Calculated properties

## GaRuSr, (101) surface slab, roughly 8 angstroms thick, using the ordered phase's crystallographic axes
MS-PBEl results
remark: doubtful
near-Fermi-level density of states (DOS, window half-width ≈ 0.2 eV): 0.506 states/eV per atom

## monoclinic As2NNi2Sr2 in C2/m, (010) face, 4.0 Å thin film
r²SCAN+rVV10 results
surface energy: 1.1 J m⁻²

## Cs2Ga2As2O in C2/m
OFR2 results
electron effective mass: 0.30 m0

## Ti3Mo in Imma
EAM (force field) results
remark: doubtful
lowest optical-branch frequency at the BZ center (negative for an imaginary mode): 73.18 cm⁻¹

## Ta2Fe3Ga in P63/mmc, (10-10) surface, 8.3 Å film
r2SCAN meta-GGA results
average nearest-neighbor distance: 2.503 Å
geometric slab thickness excluding atomic radii: 7.282 Å
minimum interatomic distance: 2.226 Å

## orthorhombic BiFeO4 in Cmmm, neutral native O interstitial (O_i), 24-site supercell, all Δμ = 0 relative to the elemental phases
r2SCAN meta-GGA results
remark: doubtful: the cells may be in different spin or electronic states, so their differences needn't come from the stated change
energy of formation: 2.1 eV

## Pd3AuSn2Sb6 in R-3
r2SCAN meta-GGA results
a-axis lattice constant: 9.303 Å
lattice constant c: 11.40 Å

## trigonal Ba2HN in P-3m1, (11-20) face, 3.9 Å thin film
MS1 results
E_vac − E_CBM: 0.8 eV